PBEsol run on SiGeP2O in P2_1, biaxially strained by +1.5% in the (010) plane, cell otherwise fixed finished: hole mass (harmonic mean over directions) = 0.748 m_e, energy relative to the unstrained cell = 2.570 meV/atom, mean in-plane stress, positive in tension = 1.542 GPa
r2SCAN run on In5AlP2As4 in Pm finished: hole mass (harmonic mean over directions) = 0.090 m_e